Computed values

| crystal | system | method | remark | infrared intensity (per cell, field normal to the surface) [km/mol] |
|---|---|---|---|---|
| (101) surface of α-cristobalite SiO2 with 4.9 Q³ silanols/nm² | band of the Si-O stretch of O bonded to Hf and Si (mixed with the Hf-O stretch of O bonded to Hf and Si; one mode per cell) at the reacting site after the step Hf-O-H* + TiCl4 → Hf-O-TiCl3* + HCl (earlier: HfCl4 binds at O-H and loses Cl as HCl, then H2O replaces the grafted group's Cl with OH, releasing HCl (three times)), lateral cell size 1.6 nm² | r²SCAN+rVV10 | not checked against measurements; the product may have lower forms | 310 |
| β-Si3N4(0001) (NH2: 6.0 nm⁻², NH: 6.0 nm⁻²) | band of the symmetric C-H stretch of CH2 bonded to C and Ru (2 modes per cell) at the reacting site after the step Ru(dmbd)(CO)3 → Ru(dmbd)(CO)2* + CO (dmbd = 2,3-dimethylbutadiene), lateral cell size 1.5 nm² | rev-vdW-DF2 | not checked against measurements; the product may have lower forms | 22 |